Calculated properties

protonated Cd-containing AlPO4 with the ATO topology was studied in PBE-D3, where its binding energy Eb of adsorbed NH3 equals 99.5 kJ mol⁻¹, its binding energy Eb of adsorbed H2O equals 48.6 kJ mol⁻¹, its binding energy Eb of adsorbed PH3 equals 46.1 kJ mol⁻¹ and its pore-limiting diameter (PLD) equals 4.6 angstrom.
ATO-type AlAsO4 with Cd and a proton was studied in the DFT code (rVV10), where its binding energy Eb of adsorbed NH3 equals 106 kJ mol⁻¹, its binding energy Eb of adsorbed H2O equals 81.7 kJ mol⁻¹, its D_calc equals 2.87 g cm⁻³ and its pore-limiting diameter (PLD) equals 4.0 angstrom.